Calculated properties

| Formula | Space group | Method | Volume [Å³/atom] |
|---|---|---|---|
| tetragonal In5N3As2 | No. 139 | PBEsol | 17.5 |